crystal	symmetry	case	method	remark	result
heavily zirconium-doped GaAs (F-43m, 1.4×10²¹ dopant atoms/cm³ on 6.25% of the gallium sites)	-	periodically repeated neutral dopants, lattice constants fixed at the undoped r2SCAN values, no SOC	HSE06 on r²SCAN geometries	not checked against measurements	electron–dopant scattering potential (rms matrix element × cell volume) for states 1.11 Å⁻¹ apart and 0.41 eV from the band edge 73 eV Å³
bond-breaking step CO2* → CO* + O* on oxygen-precovered iridium (211), 9.1 O nm⁻²	-	lateral cell area: 1.09 nm²	rev-vdW-DF2	this method missed its lab check on clean surfaces' barriers; the layer has a lower arrangement that the search missed; the layer rearranges into a higher form than its reference, and a lower one may exist; the search may have missed a lower arrangement of the layer	activation energy from the adsorbed reactant 1.24 eV; apparent activation energy relative to the gas-phase reactant 0.99 eV
alpha-quartz O2Si	P3221	defect pair of zirconium on the silicon site and sulfur on the oxygen site (Zr_Si–S_O), charge -1, spin 1/2, about C1 symmetry, nucleus: Zr with 3 O at 1.97 to 2.00 Å and 1 S at 2.47 Å, part of the defect and with the most spin	r²SCAN on HSE06 geometries	not checked against measurements	quadrupolar coupling constant of ⁹¹Zr -48.6 MHz
reaction CNH2* → NH2* + C* on Al-terminated D023-ZrAl3(110)	-	-	harmonic transition-state theory on optB88-vdW//rev-vdW-DF2	the same calculation in rev-vdW-DF2 missed its lab check on barriers	base-10 logarithm of the forward reaction rate constant in s⁻¹ at 200 °C 7.4; base-10 logarithm of the forward reaction rate constant in s⁻¹ at 300 °C 8.4; base-10 logarithm of the forward reaction rate constant in s⁻¹ at 400 °C 9.1; log10 k_b (s⁻¹ per site, unit coverages) at 300 °C -2.9
breakdown of Al(CH3)Cl already adsorbed on cobalt (0001) into AlCl* and CH3*	-	-	harmonic transition-state theory on r²SCAN+rVV10//rev-vdW-DF2	the same calculation in rev-vdW-DF2 missed its lab check on barriers	base-10 logarithm of the forward reaction rate constant in s⁻¹ at 200 °C 8.6
Zr	P63/mmc	(0001)[1-100] shear loading, all other σ_ij = 0	r²SCAN	-	ρv² of the slowest elastic wave under 15.8% shear strain 7.9 GPa
SiH2CH3 on the Si-terminated (112) surface of tetragonal WSi2 bearing 4.0 N(CH3)2 species per nm²	-	lateral cell area: 1.24 nm²	RPBE//rev-vdW-DF2	the same calculation in rev-vdW-DF2 missed its lab check on clean surfaces	E_f [CH4(g)/SiH4(g)/H2(g) reference] 0.92 eV
amorphous multicomponent oxide with In, Ga and Zn cations in a mole ratio of 2:1:1	-	In atom (with a share of the trapped electrons; neighbours O at 2.12, 2.12, 2.22 and 2.51 Å; nearest metal In at 2.89 Å; 4.39 Å from the defect) at interstitial H (charge -1; as a hydroxyl; nearest metals Zn at 2.6 Å, In at 2.7 Å, In at 3.0 Å, In at 3.1 Å and In at 3.1 Å)	HSE06 ΔSCF on r²SCAN geometries	not checked against measurements; a learned potential made the glass; metals trap two of the electrons, and in HSE06 such forms are almost never as stable as charge +1; includes a lasting rearrangement of the glass; without the cell's charged background, about 0.2 eV higher per unit of positive charge	In 3d binding energy relative to the average for indium in the defect-free film -0.53 eV
clean Al(111) surface	-	band of the rock of CH3 bonded to N (the highest in wavenumber of 4 such; one mode per cell) at the reacting site after the step SiMe3(NMe2) → SiMe3* + NMe2*, A_cell = 1.1 nm²	rev-vdW-DF2	such values missed their lab check in r2SCAN+rVV10; the product may have lower forms	harmonic vibrational wavenumber ν̃ 1226 cm-1
Pca2_1 Hf0.5Zr0.5O2 (011) slab in vacuum (8 cation layers)	-	polarization along c, alternating Hf/Zr cation planes, biaxially strained by -3%, bare surfaces	r²SCAN+rVV10	not checked against measurements; it may have no barrier to the lower form; only metastable	distance between cation planes 7 and 8, counting from the positively polarised side 1.600 Å
Si(110), with one H on each top Si atom	-	reaction Si-H* + SiH3(NiPr2) → Si-SiH3* + HNiPr2 (ligand exchange on a hydrogen-ended surface), lateral cell area of 1.25 nm²	rev-vdW-DF2//r²SCAN+rVV10	not checked against measurements	binding energy before reaction (negative if bound) -0.43 eV; energy change on going from the separated reactants to the separated products 0.04 eV; reaction energy ΔE, separated reactants → adsorbed products (before desorption) -0.26 eV; desorption energy E_des (gaseous product) 0.30 eV
monoclinic HfO2	P21/c	defect pair of sulfur on the oxygen site and magnesium on the hafnium site (S_O–Mg_Hf), charge -1, spin 1/2, on the O site with 3 Hf at a mean 2.08 Å, about C1 symmetry, nucleus: Hf with 7 O at 2.05 to 2.27 Å and 1 S at 2.88 Å, 2.88 Å from the atom with the most spin	PBEsol on HSE06 geometries	this charge is never the stable one	integrated spin magnetization in the atom's Voronoi volume -0.006 electrons
TiSi2 (titanium silicide)	Cmcm	Br bound to the Si vacancy, lowest-energy Si site	r²SCAN	not checked against measurements; the lowest interstitial has a host atom off its site, which may take a high barrier to reach; includes the vacancy's move to another kind of site	log₁₀(N_vac/N_host) for a trapped Br fraction of 0.5 at T = 100 °C -67.1; log₁₀(N_vac/N_host) for a trapped Br fraction of 0.5 at T = 400 °C -37.2; log₁₀(N_vac/N_host) for a trapped Br fraction of 0.5 at T = 800 °C -23.4
step N2O* → N2* + O* on COD-precovered Ru(0001) (1.3 COD/nm²)	-	1.59 nm² cell, cod: 1,5-cyclooctadiene	rev-vdW-DF2	this method missed its lab check on clean surfaces' barriers	activation energy from the adsorbed reactant 0.11 eV; reverse activation energy relative to the separately adsorbed products 2.74 eV; apparent activation energy relative to the gas-phase reactant -1.31 eV
amorphous In-Ga-Zn oxide (In:Ga:Zn = 3:1:1)	-	Zn atom (bonded to 3 O; to 4 O without the defect; 3.50 Å from the defect) at an O vacancy with one H 3.9 Å away (charge -1; as H on metal; the missing O was bonded to 2 In and 1 Zn; the metals nearest to the vacant site are Ga at 1.1 Å, Zn at 1.8 Å, Zn at 2.0 Å, In at 3.3 Å and Zn at 3.4 Å)	r²SCAN	such values missed their lab check; a learned potential made the glass; it may ionize in a larger cell; metals trap two of the electrons, and in HSE06 such forms are almost never as stable as charge +1	electric quadrupole interaction constant C_Q(⁶⁷Zn) 49.4 MHz; η (EFG) 0.59
reaction of Rh(acac)2* with H* to form Rh(acac)* and Hacac* on the Rh(100) surface	-	Hacac: acetylacetone (enol), acac: acetylacetonate	rev-vdW-DF2	this method missed its lab check; the saddle is only one stage's, and another may be higher; DFT didn't follow the whole path	reaction barrier referenced to the separately adsorbed reactants 1.07 eV
Ga DB (N_3 back-bonds) with added H near the SiO2/GaN(1-100) interface	-	0.7 Å deep in GaN, measured from interface 2	HSE	one site in one model; a lower structure may be missing; a form with H as a separate proton is probably lower; not checked against measurements	binding energy E_b referenced to an isolated H atom, positive for a bound state, with the defect charge unchanged at 0 3.28 eV; binding energy relative to an isolated H atom (positive if bound) with the Fermi level at the valence band maximum of GaN 0.37 eV
aqueous cleavage of the Sn-O bond of Sn(CH3)(OH)2-OSn(OH)2CH3 (a cluster model of a tin-oxo resist) by H2O2 (keeping its O-O bond)	-	extra explicit waters: 3, etchant: 1 M, path: new group binds to the metal first	ωB97M-V/C-PCM//B3LYP-D4	this method missed its lab check; the metal has fewer neighbors than in many solids, so may react far more easily than its film; the metal may hold too few waters; ωB97M-V's barriers on metals are below measured ones; forms with a further bridge, which can be much lower, were left out	Gibbs energy of activation at 25 °C taken as the largest increase from the reactants or any preceding minimum 20.5 kJ mol⁻¹; log10 of the Eyring rate constant per bond (s⁻¹) at 25 °C and 1 M etchant 9.2
hydroxylated wurtzite ZnO(10-10) with 3.0 singly coordinated (terminal) OH, 3.0 bridging OH and 3.0 H2O per nm²	-	reaction O-H* + InMe3 → O-InMe2* + CH4 (first ligand exchange), lateral cell area of 1.34 nm²	RPBE//r²SCAN+rVV10	not checked against measurements; other bonds change too	binding energy before reaction (negative if bound) 0.16 eV
MgZnO2 (Pmc21) with Hf on 3.12% of the Mg sites (6.6×10²⁰ cm⁻³)	-	ordered alloy, periodic array of neutral dopants, at the undoped r2SCAN lattice, no spin-orbit coupling	TASK on r²SCAN geometries	not checked against measurements	shift of the valence band maximum on doping, referenced to the host atomic cores -0.011 eV; spectral weight retained by the valence band edge 91 %; Hf share of the VB edge 0.0 %; CBM shift upon doping, with host-core alignment -0.168 eV; spectral weight retained by the conduction band edge 98 %; hafnium character of the conduction band edge 1.4 %
Au substituted at the Nb position in non-crystalline NbN	-	mean across local environments, one per site	r²SCAN	not checked against measurements; a learned potential made the glass	ΔE_sub, reference: bulk Au, bulk Nb 3.15 eV
1L InS (GaSe type) on polar 1L In2S3 (α-In2Se3 type)	-	1×1 on 1×1 supercells, polar layer strained to fit, its dipole pointing away from the GaSe-type InS on its sixfold side	r²SCAN+rVV10	not checked against measurements	VBM relative to the vacuum level above (at 0.29 of the way from Γ to K) -6.563 eV; layer 1 character of the valence-band maximum (bottom layer = 1) 11 %; layer 2 character of the valence-band maximum (bottom layer = 1) 89 %; zone-center conduction-band minimum (CBM) measured from the upper-surface vacuum level -5.672 eV; projected weight of the lowest-energy conduction band state on layer 1 from the bottom 95 %; projected weight of the lowest-energy conduction band state on layer 2 from the bottom 5 %
S3SeZn4	P-43m	lead on the zinc site (Pb_Zn), ordered alloy	DD-RSH-CAM	spin-orbit coupling matters here, and is left out	E(2+/1+) - E_VBM 1.07 eV; E_CBM - E(2+/1+) 2.64 eV; E(1+/0) - E_VBM 1.45 eV; E_CBM - E(1+/0) 2.25 eV
Re	P63/mmc	vacancy-assisted indium migration, occupying the Re lattice site, associated with a missing Re atom	r²SCAN	not checked against measurements	barrier to migration parallel to the (001) plane 1.91 eV; upper bound on the migration barrier for three-dimensional diffusion 1.96 eV; highest saddle-point energy for solute jumps, relative to the most stable solute–vacancy pair 1.08 eV; impurity–vacancy binding energy (positive if attractive) 0.44 eV
IrO2(100)(O-terminated)/HfO2(001)/IrO2(100)(O-terminated) supercell in short circuit, with HfO2 in the monoclinic P21/c phase	-	8 cation planes thick, clamped to the polar phase's lattice, twofold axis a along the polar phase's long axis, rutile IrO2 strained to fit the film, abrupt single-domain model	spin-polarized r²SCAN+rVV10 on geometries relaxed without spin	the same calculation in HSE06 missed its lab check; the electrode is strained by up to 5.1%; an electrode reconstructed	mean of the top- and bottom-electrode barrier heights for electrons 2.71 eV; Φ_Bp (mean of top and bottom interfaces) 1.91 eV
reaction Al(CH3CH(CH2)CH3)2* → Al(CH3CH(CH2)CH3)* + CH3CH(CH2)CH3* on Al/Cu-terminated η2-CuAl(001) (axes b < c < a)	-	-	rev-vdW-DF2	this method puts whole depositions too far uphill	Δ_rE for separately adsorbed species -0.25 eV
bare GaN(10-10)	-	ordered monolayer of the thiol C2H6S (R-SH → RS* + H*, R = ethyl, H* on a surface anion), 3.04 molecules per nm², 1 per cell	r²SCAN+rVV10 on rev-vdW-DF2 geometries	not checked against measurements	monolayer formation energy per molecule from the uncoated substrate and the vapor (negative values favorable) -3.06 eV
NiAl	Pm-3m	free-standing 1.92 nm diameter [111] nanowire, 122 atoms per repeat, as Al61Ni61, 300 K, current along the wire	PBEsol on rescaled r²SCAN geometries	not checked against measurements	ballistic conductance 29.1 G₀; G_ballistic/A 0.782 ×10¹⁵ S/m²; area-normalized ballistic conductance relative to bulk 0.722; relative conductivity σ/σ_bulk (constant-τ approximation, same τ for both) 0.467
reaction of RhCl(CO)2 with CH3CH2OH to form Rh(CH3CH2O)(CO)2 and HCl in the gas phase	-	-	transition-state theory with Eckart tunneling on PW6B95-D3(BJ)//ωB97X-D3(BJ)	the same calculation in ωB97M-V missed its lab check on rates	log10(k_∞/cm³ molecule⁻¹ s⁻¹) at 100 °C -20.8; log10(k_∞/cm³ molecule⁻¹ s⁻¹) at 200 °C -19.6; log10(k_∞/cm³ molecule⁻¹ s⁻¹) at 300 °C -18.9; log10(k_∞/cm³ molecule⁻¹ s⁻¹) at 400 °C -18.3
amorphous multicomponent oxide with In, Ga and Zn cations in a mole ratio of 10:1:1	-	O atom (bonded to 4 In; 2.77 Å from the defect) at an O vacancy holding two H (charge 0; as two H on metals; the missing O was bonded to 2 In and 1 Ga; nearest metals In at 1.8 Å, In at 2.1 Å, Ga at 2.9 Å, In at 3.2 Å and In at 3.5 Å)	HSE06 on r²SCAN geometries	such values missed their lab check; a learned potential made the glass	¹⁷O C_Q -2.55 MHz
GaP(110) at zero adsorbate coverage	-	etch step NF3(g) → F (on 1 Ga) + NF2 (on 1 P) (NF3 breaking its N-F bond), A = 1.25 nm² per surface cell	RPBE//r²SCAN+rVV10	not checked against measurements	initial-state adsorption energy E_ads (negative values indicate binding) 0.23 eV; reaction energy ΔE_r from the isolated reactants to the product -1.57 eV
monoclinic O2Zr	-	lithium on the zirconium site (Li_Zr), charge -2, spin 1/2, about C1 symmetry, nucleus: Zr with 7 O at 2.05 to 2.27 Å, 4.77 Å from the atom with the most spin	HSE	this charge is never the stable one; the isotropic part is numerically unsure by about 3 MHz; the isotropic part lacks core polarization	⁹¹Zr principal hyperfine coupling constant of smallest magnitude -0.44 MHz; zirconium-91 principal hyperfine coupling (intermediate in magnitude) -0.49 MHz; ⁹¹Zr principal hyperfine coupling constant of largest magnitude -2.45 MHz